Relaxed structures from a DFT study of these cases:
- the reaction Hf(CF3COO)3* + Cl* + CF3COOH(g) → Hf(CF3COO)4* + HCl(g) at a top Hf atom (originally bonded to 4 O and 3 Cl) on chlorinated monoclinic HfO2(-111), with 9.2 Cl per nm²
- the reaction Hf(CF3COO)4* → Hf vacancy + Hf(CF3COO)4(g) at a top Hf atom (originally bonded to 4 O and 3 Cl) on chlorinated monoclinic HfO2(-111), with 9.2 Cl per nm²
- the reaction Hf* + 4 Cl* → Hf vacancy + HfCl4(g) at a top Hf atom (originally bonded to 4 O and 3 Cl) on chlorinated monoclinic HfO2(-111), with 9.2 Cl per nm²
- the reaction Hf* + 4 Cl* + 4 CF3COOH(g) → Hf vacancy + Hf(CF3COO)4(g) + 4 HCl(g) at a top Hf atom (originally bonded to 4 O and 3 Cl) on chlorinated monoclinic HfO2(-111), with 9.2 Cl per nm²
- a top Hf atom (originally bonded to 4 O and 3 Cl) carrying 3 CF3COO (the surface has 3 Cl fewer) on chlorinated monoclinic HfO2(-111), with 9.2 Cl per nm²
- a top Hf atom (originally bonded to 4 O and 3 Cl) carrying 4 CF3COO (the surface has 4 Cl fewer) on chlorinated monoclinic HfO2(-111), with 9.2 Cl per nm²

They can include metastable forms and reference structures, such as a clean host or a free molecule. Learned potentials proposed many of the starting structures, and made any amorphous part.

A slab (C8Cl20F12Hf36O68), relaxed in r2SCAN+rVV10 with the first 42 atoms held:
144
Lattice="11.8704 0 0 -4.9449 11.0328 0 0 0 30" pbc="T T F"
Cl 4.511 2.11 6
Cl -1.092 5.788 6.001
Cl 5.171 9.465 6
Cl -0.351 2.509 6.469
Cl 5.913 6.187 6.468
Cl 0.31 9.863 6.469
Cl 7.944 3.608 6.684
Cl 2.34 7.286 6.684
Cl -3.265 10.963 6.684
Cl 7.888 0.628 6.99
Cl 2.283 4.305 6.99
Cl -3.322 7.982 6.99
O 10.39 0.469 8.192
Hf 9.594 2.335 8.177
O 4.785 4.146 8.191
Hf 3.989 6.012 8.177
O -0.821 7.824 8.192
Hf -1.616 9.69 8.177
Hf 3.752 2.41 8.281
Hf -1.853 6.087 8.281
Hf 4.413 9.765 8.281
O 4.139 0.48 8.472
O -1.466 4.158 8.473
O 4.799 7.835 8.473
Hf 6.124 0.074 8.667
Hf 0.519 3.752 8.666
Hf 6.784 7.429 8.666
O 1.78 2.051 8.759
O 8.045 5.729 8.76
O 2.44 9.406 8.759
Hf 0.452 0.42 8.874
Hf 6.717 4.098 8.874
Hf 1.112 7.775 8.874
O 5.896 2.092 9.122
O 0.29 5.77 9.121
O 6.556 9.447 9.121
O -0.585 2.196 9.509
O 5.681 5.873 9.509
O 0.076 9.551 9.509
O 8.383 2.891 9.671
O 2.777 6.569 9.671
O -2.828 10.246 9.671
O 3.752 2.909 10.399
O -1.834 6.577 10.394
O 4.425 10.315 10.366
O 1.029 3.842 10.749
O 7.29 7.538 10.726
O 6.597 0.233 10.752
O 0.243 0.293 11.009
O 6.501 3.96 10.968
O 0.861 7.64 10.983
Hf 5.411 2.07 11.297
Hf -0.114 5.682 11.25
Hf 6.11 9.361 11.267
O 4.859 7.773 11.401
O 4.161 0.414 11.51
O -1.37 4.07 11.501
Hf 5.961 5.975 11.629
Hf 0.357 9.682 11.594
Hf -0.235 2.296 11.657
Hf 8.554 3.492 11.664
Hf 2.917 7.191 11.659
O 4.03 5.395 11.812
Hf -2.709 10.798 11.753
Hf 8.406 0.091 11.928
O 9.7 1.705 11.872
Hf -2.847 7.404 11.94
O -1.553 9.002 11.87
Hf 2.835 3.765 12.011
O 2.38 9.238 12.209
O 8.041 5.463 12.255
O 1.781 1.796 12.409
O 7.286 1.971 12.522
O 1.623 5.599 12.495
O -4.028 9.219 12.538
O 5.092 10.152 12.843
O 4.589 2.996 12.879
O -1.134 6.425 12.888
O 6.082 6.383 13.587
O 0.444 10.182 13.634
O -0.081 2.812 13.735
O 3.192 7.364 13.667
O -2.436 10.797 13.845
O 8.911 3.737 13.917
O 2.519 3.822 14.126
O -3.184 7.279 14.081
O 2.976 11.021 14.093
Hf 2.156 9.058 14.323
Hf 7.566 5.443 14.371
Hf 1.587 1.622 14.547
O 0.854 7.463 14.466
O 0.203 0.053 14.624
Hf 7.725 2.009 14.57
O 6.492 3.712 14.571
Hf 2.309 5.823 14.576
Hf -1.063 7.054 14.747
O 9.708 1.484 14.777
O 3.607 1.643 14.838
Hf -3.661 9.257 14.767
Hf 5.151 10.5 14.848
Hf 4.48 3.503 15.069
O -1.566 8.88 15.146
Hf -0.737 10.759 15.13
Hf -1.376 3.248 15.175
O 4.203 5.562 15.225
O 6.289 8.702 15.185
O 3.841 8.98 15.385
Cl 0.303 5.099 15.877
Hf 4.953 7.466 16.144
Cl 5.945 1.344 16.211
Cl -2.435 5.589 16.261
O 6.621 5.816 16.389
O 2.443 6.793 16.635
Cl 0.939 9.444 16.627
Cl 2.304 0.006 16.803
Cl 0.047 2.12 16.775
O -3.53 8.314 16.764
Cl 8.572 2.803 16.909
Cl 2.882 3.438 17.042
O 5.58 3.95 17.036
O 4.982 10.736 17
C 6.311 4.895 17.262
C 2.978 6.37 17.711
C 7.574 8.242 17.749
O 6.368 7.932 17.767
O 4.121 8.829 17.815
O 4.207 6.306 17.869
C 4.369 10.042 17.86
F 0.881 5.683 18.649
C 6.878 4.983 18.723
F 8.087 5.568 18.733
F 7.625 0.356 18.808
C 2.095 6.146 18.957
F -2.381 8.562 19.133
C -3.71 8.654 19.126
C 3.859 10.811 19.102
F 6.995 3.759 19.224
F -4.055 9.936 19.347
F 9.664 0.735 19.451
F 6.079 5.677 19.52
F 1.944 7.342 19.545
F 2.672 5.317 19.812
F 7.671 7.923 20.12
F 3.678 9.997 20.136

A slab (C8Cl20F12Hf36O68), relaxed in r2SCAN+rVV10 with the first 42 atoms held:
144
Lattice="11.8704 0 0 -4.9449 11.0328 0 0 0 30" pbc="T T F"
Cl 4.511 2.11 6
Cl -1.092 5.788 6.001
Cl 5.171 9.465 6
Cl -0.351 2.509 6.469
Cl 5.913 6.187 6.468
Cl 0.31 9.863 6.469
Cl 7.944 3.608 6.684
Cl 2.34 7.286 6.684
Cl -3.265 10.963 6.684
Cl 7.888 0.628 6.99
Cl 2.283 4.305 6.99
Cl -3.322 7.982 6.99
O 10.39 0.469 8.192
Hf 9.594 2.335 8.177
O 4.785 4.146 8.191
Hf 3.989 6.012 8.177
O -0.821 7.824 8.192
Hf -1.616 9.69 8.177
Hf 3.752 2.41 8.281
Hf -1.853 6.087 8.281
Hf 4.413 9.765 8.281
O 4.139 0.48 8.472
O -1.466 4.158 8.473
O 4.799 7.835 8.473
Hf 6.124 0.074 8.667
Hf 0.519 3.752 8.666
Hf 6.784 7.429 8.666
O 1.78 2.051 8.759
O 8.045 5.729 8.76
O 2.44 9.406 8.759
Hf 0.452 0.42 8.874
Hf 6.717 4.098 8.874
Hf 1.112 7.775 8.874
O 5.896 2.092 9.122
O 0.29 5.77 9.121
O 6.556 9.447 9.121
O -0.585 2.196 9.509
O 5.681 5.873 9.509
O 0.076 9.551 9.509
O 8.383 2.891 9.671
O 2.777 6.569 9.671
O -2.828 10.246 9.671
O 3.753 2.908 10.399
O -1.834 6.577 10.394
O 4.425 10.316 10.367
O 1.029 3.842 10.749
O 7.29 7.538 10.726
O 6.597 0.233 10.752
O 0.243 0.293 11.009
O 6.502 3.961 10.968
O 0.861 7.64 10.982
Hf 5.411 2.07 11.296
Hf -0.115 5.682 11.25
Hf 6.11 9.361 11.267
O 4.859 7.773 11.401
O 4.161 0.414 11.51
O -1.37 4.07 11.501
Hf 5.962 5.975 11.629
Hf 0.357 9.682 11.594
Hf -0.235 2.296 11.657
Hf 8.554 3.492 11.664
Hf 2.917 7.191 11.658
O 4.03 5.395 11.812
Hf -2.71 10.798 11.754
Hf 8.406 0.091 11.928
O 9.701 1.705 11.873
Hf -2.847 7.404 11.94
O -1.553 9.002 11.87
Hf 2.835 3.766 12.01
O 2.38 9.238 12.208
O 8.042 5.463 12.256
O 1.781 1.796 12.409
O 7.286 1.971 12.522
O 1.623 5.6 12.494
O -4.028 9.219 12.538
O 5.092 10.152 12.844
O 4.59 2.997 12.878
O -1.134 6.426 12.888
O 6.083 6.381 13.586
O 0.443 10.182 13.634
O -0.081 2.808 13.738
O 3.193 7.365 13.667
O -2.438 10.796 13.846
O 8.912 3.737 13.918
O 2.519 3.822 14.124
O -3.184 7.279 14.082
O 2.976 11.021 14.092
Hf 2.156 9.059 14.323
Hf 7.566 5.442 14.371
Hf 1.587 1.622 14.549
O 0.853 7.464 14.464
O 0.203 0.052 14.629
Hf 7.725 2.008 14.57
O 6.492 3.711 14.571
Hf 2.309 5.824 14.573
Hf -1.064 7.054 14.746
O 9.707 1.482 14.78
O 3.607 1.644 14.834
Hf -3.662 9.256 14.77
Hf 5.151 10.499 14.849
Hf 4.48 3.503 15.067
O -1.567 8.88 15.148
Hf -0.738 10.759 15.128
Hf -1.377 3.246 15.178
O 4.203 5.563 15.224
O 6.288 8.698 15.184
O 3.839 8.981 15.387
Cl 0.302 5.099 15.868
Hf 4.949 7.464 16.144
Cl 5.944 1.343 16.211
Cl -2.435 5.592 16.264
O 6.621 5.814 16.389
O 2.44 6.79 16.634
Cl 0.938 9.444 16.626
Cl 2.307 0.01 16.805
Cl 0.046 2.124 16.781
O -3.534 8.323 16.771
Cl 8.57 2.804 16.909
Cl 2.881 3.437 17.038
O 5.578 3.949 17.035
O 4.988 10.731 17.002
C 6.31 4.894 17.262
C 2.975 6.361 17.709
O 6.362 7.929 17.765
C 7.567 8.244 17.752
O 4.117 8.828 17.818
O 4.203 6.304 17.869
C 4.372 10.04 17.862
F 0.886 5.635 18.637
C 6.874 4.982 18.723
F 8.081 5.571 18.736
F 7.624 0.345 18.815
C 2.088 6.123 18.95
C -3.726 8.655 19.133
C 3.865 10.813 19.104
F 6.995 3.758 19.224
F -2.399 8.555 19.153
F -4.067 9.939 19.348
F 9.664 0.747 19.44
F 6.072 5.672 19.52
F 1.91 7.317 19.533
F 2.677 5.307 19.81
F 7.641 7.929 20.125
F 3.7 10.004 20.144

A slab (C8Cl20F12Hf36O68), relaxed in r2SCAN+rVV10 with the first 42 atoms held:
144
Lattice="11.8704 0 0 -4.9449 11.0328 0 0 0 30" pbc="T T F"
Cl 4.511 2.11 6
Cl -1.092 5.788 6.001
Cl 5.171 9.465 6
Cl -0.351 2.509 6.469
Cl 5.913 6.187 6.468
Cl 0.31 9.863 6.469
Cl 7.944 3.608 6.684
Cl 2.34 7.286 6.684
Cl -3.265 10.963 6.684
Cl 7.888 0.628 6.99
Cl 2.283 4.305 6.99
Cl -3.322 7.982 6.99
O 10.39 0.469 8.192
Hf 9.594 2.335 8.177
O 4.785 4.146 8.191
Hf 3.989 6.012 8.177
O -0.821 7.824 8.192
Hf -1.616 9.69 8.177
Hf 3.752 2.41 8.281
Hf -1.853 6.087 8.281
Hf 4.413 9.765 8.281
O 4.139 0.48 8.472
O -1.466 4.158 8.473
O 4.799 7.835 8.473
Hf 6.124 0.074 8.667
Hf 0.519 3.752 8.666
Hf 6.784 7.429 8.666
O 1.78 2.051 8.759
O 8.045 5.729 8.76
O 2.44 9.406 8.759
Hf 0.452 0.42 8.874
Hf 6.717 4.098 8.874
Hf 1.112 7.775 8.874
O 5.896 2.092 9.122
O 0.29 5.77 9.121
O 6.556 9.447 9.121
O -0.585 2.196 9.509
O 5.681 5.873 9.509
O 0.076 9.551 9.509
O 8.383 2.891 9.671
O 2.777 6.569 9.671
O -2.828 10.246 9.671
O 3.767 2.919 10.396
O -1.82 6.588 10.382
O 4.415 10.319 10.374
O 1.032 3.865 10.74
O 7.282 7.545 10.717
O 6.609 0.233 10.766
O 0.218 0.278 10.982
O 6.481 3.944 10.978
O 0.877 7.65 10.995
Hf 6.09 9.356 11.243
Hf 5.419 2.051 11.294
Hf -0.113 5.686 11.257
O -1.388 4.073 11.434
O 4.848 7.763 11.387
O 4.178 0.385 11.466
Hf -0.261 2.286 11.604
Hf 5.967 5.971 11.639
Hf 8.545 3.522 11.667
Hf 2.918 7.209 11.706
Hf 0.371 9.671 11.653
Hf -2.691 10.797 11.692
Hf 8.387 0.083 11.947
O 9.687 1.705 11.902
O 4.04 5.379 11.851
Hf -2.856 7.372 11.92
O -1.539 8.989 11.914
Hf 2.821 3.765 11.989
O 8.036 5.469 12.236
O 1.79 1.796 12.262
O 2.375 9.256 12.287
O 1.638 5.61 12.506
O -4.022 9.249 12.477
O 7.291 1.986 12.55
O 4.494 2.828 12.904
O -1.151 6.392 12.888
O 5.074 10.092 12.856
O -0.088 2.885 13.606
O 6.125 6.459 13.566
O 3.208 7.417 13.731
O 0.467 10.268 13.72
O -2.368 10.868 13.791
O 8.954 3.857 13.971
O -3.209 7.329 14.032
O 7.982 0.014 14.121
O 2.41 3.695 14.125
O 0.18 0.164 14.348
Hf 1.608 1.67 14.357
O 6.474 3.721 14.502
Hf 7.48 5.533 14.508
O 0.827 7.565 14.455
Hf 2.272 9.074 14.497
Hf 7.752 2.087 14.578
Hf 2.333 5.811 14.569
Hf -3.692 9.355 14.585
Hf -1.081 7.129 14.724
O 9.738 1.548 14.796
Hf 5.164 10.58 14.805
Hf 4.456 3.429 15.011
O 4.146 5.326 14.982
Hf -1.307 3.282 15.084
O 3.434 1.582 15.248
O -1.656 8.941 15.172
Hf -0.749 10.746 15.191
O 6.458 9.005 15.549
O 3.932 9.156 15.72
Cl 0.122 5.202 15.913
Cl 6.06 1.436 16.247
O -3.091 10.466 16.396
O 6.591 5.408 16.477
Cl -2.574 6.296 16.541
O 2.301 6.689 16.513
Cl 0.546 2.296 16.574
Cl 0.888 9.474 16.69
Cl 8.761 3.16 16.873
Cl 10.148 0.206 17.348
Hf 5.344 8.753 17.332
Cl 3.772 3.636 17.362
C 6.623 5.958 17.596
C 2.988 6.703 17.556
O 4.193 6.997 17.625
C -3.415 10.243 17.618
O 6.68 7.188 17.796
F 3.652 0.227 18.005
O 7.486 9.637 18.049
O 3.413 9.29 18.548
C -2.416 10.83 18.644
F 6.507 3.805 18.671
F 1.617 5.217 18.826
C 6.681 5.1 18.888
C 2.202 6.414 18.868
F 1.238 7.333 18.997
F 1.998 0.833 19.279
F 7.893 5.282 19.437
O 5.349 8.973 19.512
F -2.051 9.911 19.526
C 4.116 9.238 19.58
F 5.758 5.524 19.749
F 3.001 6.477 19.928
F 2.18 9.437 20.931
C 3.506 9.554 20.955
F 3.816 10.819 21.28
F 3.995 8.744 21.892

A slab (C8Cl20F12Hf36O68), relaxed in r2SCAN+rVV10 with the first 42 atoms held:
144
Lattice="11.8704 0 0 -4.9449 11.0328 0 0 0 30" pbc="T T F"
Cl 4.511 2.11 6
Cl -1.092 5.788 6.001
Cl 5.171 9.465 6
Cl -0.351 2.509 6.469
Cl 5.913 6.187 6.468
Cl 0.31 9.863 6.469
Cl 7.944 3.608 6.684
Cl 2.34 7.286 6.684
Cl -3.265 10.963 6.684
Cl 7.888 0.628 6.99
Cl 2.283 4.305 6.99
Cl -3.322 7.982 6.99
O 10.39 0.469 8.192
Hf 9.594 2.335 8.177
O 4.785 4.146 8.191
Hf 3.989 6.012 8.177
O -0.821 7.824 8.192
Hf -1.616 9.69 8.177
Hf 3.752 2.41 8.281
Hf -1.853 6.087 8.281
Hf 4.413 9.765 8.281
O 4.139 0.48 8.472
O -1.466 4.158 8.473
O 4.799 7.835 8.473
Hf 6.124 0.074 8.667
Hf 0.519 3.752 8.666
Hf 6.784 7.429 8.666
O 1.78 2.051 8.759
O 8.045 5.729 8.76
O 2.44 9.406 8.759
Hf 0.452 0.42 8.874
Hf 6.717 4.098 8.874
Hf 1.112 7.775 8.874
O 5.896 2.092 9.122
O 0.29 5.77 9.121
O 6.556 9.447 9.121
O -0.585 2.196 9.509
O 5.681 5.873 9.509
O 0.076 9.551 9.509
O 8.383 2.891 9.671
O 2.777 6.569 9.671
O -2.828 10.246 9.671
O 3.768 2.924 10.393
O -1.828 6.595 10.407
O 4.424 10.313 10.375
O 1.028 3.872 10.74
O 7.294 7.547 10.723
O 6.612 0.234 10.764
O 0.22 0.264 10.99
O 6.484 3.947 10.975
O 0.875 7.65 10.997
Hf 6.101 9.348 11.248
Hf 5.414 2.053 11.294
Hf -0.123 5.694 11.283
O -1.39 4.074 11.429
O 4.842 7.768 11.374
O 4.178 0.387 11.46
Hf -0.253 2.281 11.59
Hf 5.961 5.976 11.609
Hf 8.55 3.52 11.665
Hf 2.914 7.207 11.708
Hf 0.373 9.674 11.652
Hf -2.685 10.79 11.698
O 4.036 5.381 11.836
Hf 8.392 0.078 11.941
O 9.687 1.704 11.905
O -1.536 8.993 11.904
Hf 2.818 3.77 11.988
Hf -2.833 7.36 11.971
O 1.798 1.801 12.239
O 8.019 5.475 12.243
O 2.379 9.252 12.284
O 1.635 5.612 12.514
O -4.009 9.213 12.518
O 7.281 1.991 12.551
O 4.495 2.834 12.905
O -1.157 6.391 12.937
O 5.087 10.092 12.857
O 6.073 6.46 13.537
O -0.065 2.876 13.571
O 3.204 7.417 13.735
O 0.497 10.302 13.709
O -2.378 10.913 13.782
O 8.948 3.832 13.917
O 7.997 0.018 14.104
O 2.412 3.702 14.129
O -3.219 7.253 14.167
Hf 1.619 1.679 14.345
O 0.186 0.161 14.371
Hf 7.435 5.528 14.438
O 0.84 7.55 14.494
Hf 2.268 9.077 14.496
Hf 7.754 2.088 14.558
O 6.459 3.715 14.553
Hf 2.322 5.821 14.584
Hf -3.694 9.362 14.617
O 9.724 1.554 14.836
Hf -1.078 7.15 14.827
Hf 5.159 10.586 14.806
Hf -1.293 3.281 15.035
Hf 4.448 3.435 15.02
O 4.142 5.332 15.001
O -1.614 8.994 14.959
Hf -0.732 10.77 15.178
O 3.442 1.597 15.267
O 6.444 9.036 15.584
O 3.917 9.17 15.717
Cl 0.088 5.16 15.921
Cl 6.131 1.419 16.274
O 6.888 5.681 16.449
O -2.991 10.394 16.415
Cl 0.551 2.264 16.556
O 2.334 6.634 16.551
Cl 0.829 9.453 16.694
Cl 8.863 3.436 16.822
Cl -2.156 6.931 17.022
Cl 10.056 0.264 17.351
Cl 3.881 3.644 17.392
Hf 5.312 8.816 17.359
C 6.839 6.143 17.613
C 3.057 6.609 17.571
O 4.234 7.009 17.639
C -3.392 10.292 17.637
O 6.721 7.342 17.899
F 3.659 0.307 18.044
O 7.445 9.801 18.058
O 3.361 9.311 18.503
F 6.659 3.938 18.569
F 1.506 5.161 18.67
C -2.396 10.872 18.671
C 6.939 5.204 18.851
C 2.357 6.161 18.885
F 2 0.844 19.339
F 8.183 5.275 19.341
F 1.65 7.208 19.343
O 5.269 9.06 19.537
F -2.014 9.93 19.524
C 4.026 9.285 19.562
F 6.093 5.629 19.784
F 3.236 5.809 19.81
F 2.074 9.873 20.767
C 3.348 9.523 20.921
F 3.984 10.493 21.583
F 3.401 8.403 21.651

A slab (C8Cl20F12Hf36O68), relaxed in r2SCAN+rVV10 with the first 42 atoms held:
144
Lattice="11.8704 0 0 -4.9449 11.0328 0 0 0 30" pbc="T T F"
Cl 4.511 2.11 6
Cl -1.092 5.788 6.001
Cl 5.171 9.465 6
Cl -0.351 2.509 6.469
Cl 5.913 6.187 6.468
Cl 0.31 9.863 6.469
Cl 7.944 3.608 6.684
Cl 2.34 7.286 6.684
Cl -3.265 10.963 6.684
Cl 7.888 0.628 6.99
Cl 2.283 4.305 6.99
Cl -3.322 7.982 6.99
O 10.39 0.469 8.192
Hf 9.594 2.335 8.177
O 4.785 4.146 8.191
Hf 3.989 6.012 8.177
O -0.821 7.824 8.192
Hf -1.616 9.69 8.177
Hf 3.752 2.41 8.281
Hf -1.853 6.087 8.281
Hf 4.413 9.765 8.281
O 4.139 0.48 8.472
O -1.466 4.158 8.473
O 4.799 7.835 8.473
Hf 6.124 0.074 8.667
Hf 0.519 3.752 8.666
Hf 6.784 7.429 8.666
O 1.78 2.051 8.759
O 8.045 5.729 8.76
O 2.44 9.406 8.759
Hf 0.452 0.42 8.874
Hf 6.717 4.098 8.874
Hf 1.112 7.775 8.874
O 5.896 2.092 9.122
O 0.29 5.77 9.121
O 6.556 9.447 9.121
O -0.585 2.196 9.509
O 5.681 5.873 9.509
O 0.076 9.551 9.509
O 8.383 2.891 9.671
O 2.777 6.569 9.671
O -2.828 10.246 9.671
O 3.762 2.929 10.354
O -1.875 6.602 10.402
O 4.446 10.288 10.412
O 6.638 0.18 10.74
O 0.994 3.858 10.728
O 7.278 7.553 10.756
O 0.231 0.274 10.994
O 6.5 3.979 10.97
O 0.89 7.656 10.999
Hf 5.467 2.004 11.215
Hf -0.18 5.715 11.295
Hf 6.101 9.368 11.298
O 4.834 7.761 11.407
O 4.218 0.405 11.468
O -1.42 4.09 11.496
Hf -0.273 2.291 11.605
Hf 5.979 5.978 11.559
Hf 8.514 3.494 11.712
Hf 2.904 7.157 11.74
Hf 0.397 9.653 11.655
Hf -2.667 10.828 11.67
O -1.545 9.054 11.828
O 9.668 1.694 11.867
Hf 2.768 3.786 11.922
O 4.069 5.362 11.854
Hf 8.41 0.077 11.979
Hf -2.783 7.421 12.016
O 1.784 1.823 12.277
O 2.465 9.185 12.307
O 7.938 5.532 12.396
O 7.234 1.945 12.469
O 1.588 5.586 12.473
O -3.943 9.282 12.559
O 4.485 2.839 12.769
O -1.125 6.569 12.891
O 5.172 10.163 12.943
O -0.137 2.755 13.596
O 0.524 10.068 13.66
O 8.856 3.623 13.823
O 3.043 7.218 13.823
O -2.283 11.011 13.79
Cl 5.808 6.796 13.931
O 8.048 0.015 14.118
O 2.514 3.746 14.054
O -3.188 7.341 14.233
Hf 1.531 1.71 14.4
Hf 2.224 9.01 14.448
O 6.471 3.85 14.544
O 0.242 0.114 14.589
Hf 7.642 2.016 14.634
Hf 7.811 5.382 14.583
Hf -3.379 9.401 14.624
Hf 4.568 3.107 14.702
Hf 1.921 5.708 14.69
O 0.028 5.116 14.795
O 5.706 1.395 14.92
O 0.881 7.539 14.947
O -1.433 8.969 14.931
Hf 5.148 10.748 14.927
Hf -1.278 3.563 15.048
O 9.712 1.649 15.077
Hf -1.107 6.935 15.054
Hf -0.646 10.906 15.17
O 3.303 1.715 15.43
O -2.327 5.249 15.57
O 3.882 9.189 15.689
Cl 4.058 5.016 16.121
Cl 6.661 8.768 16.145
O 1.106 10.013 16.304
Cl 0.462 2.625 16.598
O 7.023 5.839 16.57
O 1.493 5.665 16.889
Cl -2.646 10.52 16.856
Cl 7.709 2.561 17.005
O 2.784 7.374 17.418
Cl -1.177 7.293 17.455
C 1.509 10.252 17.5
Cl 10.056 0.099 17.554
F 4.778 0.884 17.58
C 6.41 6.111 17.615
Hf 4.389 8.714 17.641
C 1.981 6.445 17.713
O 5.411 6.863 17.744
O 2.543 9.879 18.034
C 5.507 0.055 18.389
F 8.121 5.034 18.878
C 6.85 5.396 18.921
F -0.282 10.292 19.029
F 6.079 4.308 19.081
C 1.666 6.239 19.209
O 6.072 8.947 19.168
F 6.161 0.796 19.253
F 0.728 5.325 19.395
F 2.797 5.822 19.807
F 1.289 7.386 19.772
O 4.006 8.577 19.784
F 6.663 6.189 19.981
C 5.231 8.747 20.069
C 5.645 8.718 21.549
F 6.966 8.708 21.679
F 5.139 7.639 22.147
F 5.16 9.809 22.158

A slab (C8Cl20F12Hf36O68), relaxed in r2SCAN+rVV10 with the first 42 atoms held:
144
Lattice="11.8704 0 0 -4.9449 11.0328 0 0 0 30" pbc="T T F"
Cl 4.511 2.11 6
Cl -1.092 5.788 6.001
Cl 5.171 9.465 6
Cl -0.351 2.509 6.469
Cl 5.913 6.187 6.468
Cl 0.31 9.863 6.469
Cl 7.944 3.608 6.684
Cl 2.34 7.286 6.684
Cl -3.265 10.963 6.684
Cl 7.888 0.628 6.99
Cl 2.283 4.305 6.99
Cl -3.322 7.982 6.99
O 10.39 0.469 8.192
Hf 9.594 2.335 8.177
O 4.785 4.146 8.191
Hf 3.989 6.012 8.177
O -0.821 7.824 8.192
Hf -1.616 9.69 8.177
Hf 3.752 2.41 8.281
Hf -1.853 6.087 8.281
Hf 4.413 9.765 8.281
O 4.139 0.48 8.472
O -1.466 4.158 8.473
O 4.799 7.835 8.473
Hf 6.124 0.074 8.667
Hf 0.519 3.752 8.666
Hf 6.784 7.429 8.666
O 1.78 2.051 8.759
O 8.045 5.729 8.76
O 2.44 9.406 8.759
Hf 0.452 0.42 8.874
Hf 6.717 4.098 8.874
Hf 1.112 7.775 8.874
O 5.896 2.092 9.122
O 0.29 5.77 9.121
O 6.556 9.447 9.121
O -0.585 2.196 9.509
O 5.681 5.873 9.509
O 0.076 9.551 9.509
O 8.383 2.891 9.671
O 2.777 6.569 9.671
O -2.828 10.246 9.671
O 3.762 2.929 10.355
O -1.875 6.602 10.402
O 4.446 10.288 10.412
O 6.638 0.18 10.74
O 0.994 3.858 10.728
O 7.278 7.553 10.756
O 0.231 0.275 10.995
O 6.5 3.978 10.97
O 0.89 7.656 10.999
Hf 5.467 2.004 11.215
Hf -0.18 5.715 11.295
Hf 6.101 9.368 11.298
O 4.834 7.761 11.407
O 4.218 0.405 11.468
O -1.42 4.09 11.497
Hf -0.273 2.291 11.606
Hf 5.979 5.978 11.559
Hf 8.514 3.494 11.712
Hf 2.904 7.157 11.74
Hf 0.397 9.653 11.655
Hf -2.667 10.828 11.67
O -1.546 9.054 11.827
O 9.668 1.694 11.867
Hf 2.768 3.786 11.922
O 4.069 5.362 11.853
Hf 8.41 0.077 11.979
Hf -2.783 7.421 12.016
O 1.784 1.824 12.278
O 2.466 9.185 12.307
O 7.938 5.531 12.395
O 7.235 1.945 12.469
O 1.588 5.586 12.473
O -3.943 9.282 12.558
O 4.486 2.84 12.769
O -1.125 6.568 12.891
O 5.172 10.163 12.943
O -0.138 2.754 13.598
O 0.524 10.067 13.66
O 8.857 3.622 13.824
O 3.044 7.217 13.823
O -2.283 11.011 13.79
Cl 5.808 6.794 13.931
O 8.049 0.015 14.117
O 2.514 3.746 14.055
O -3.188 7.341 14.233
Hf 1.531 1.71 14.401
Hf 2.224 9.01 14.447
O 6.471 3.849 14.546
O 0.242 0.114 14.589
Hf 7.642 2.015 14.635
Hf 7.811 5.382 14.582
Hf -3.379 9.401 14.624
Hf 4.567 3.106 14.702
Hf 1.921 5.708 14.69
O 0.028 5.115 14.796
O 5.705 1.394 14.918
O 0.881 7.539 14.946
O -1.433 8.969 14.931
Hf 5.148 10.748 14.927
O 9.711 1.649 15.079
Hf -1.279 3.563 15.051
Hf -1.106 6.935 15.053
Hf -0.646 10.905 15.171
O 3.303 1.715 15.431
O -2.327 5.249 15.571
O 3.883 9.189 15.688
Cl 4.059 5.015 16.121
Cl 6.66 8.765 16.143
O 1.109 10.012 16.302
Cl 0.463 2.625 16.6
O 7.022 5.838 16.568
O 1.495 5.665 16.89
Cl -2.648 10.518 16.856
Cl 7.705 2.549 17.007
O 2.787 7.373 17.421
Cl -1.168 7.296 17.454
C 1.512 10.25 17.499
Cl 10.06 0.097 17.556
F 4.778 0.878 17.581
C 6.412 6.107 17.615
Hf 4.393 8.712 17.64
C 1.983 6.444 17.715
O 5.413 6.859 17.747
O 2.546 9.878 18.032
C 5.507 0.048 18.389
F 8.126 5.027 18.868
C 6.854 5.387 18.917
F -0.281 10.28 19.025
F 6.085 4.298 19.075
C 1.666 6.241 19.211
O 6.082 8.942 19.161
F 6.158 0.787 19.257
F 0.725 5.329 19.397
F 2.795 5.821 19.809
F 1.291 7.389 19.772
O 4.016 8.584 19.785
F 6.67 6.175 19.981
C 5.243 8.747 20.065
C 5.664 8.725 21.544
F 6.985 8.664 21.666
F 5.227 9.845 22.137
F 5.119 7.677 22.163
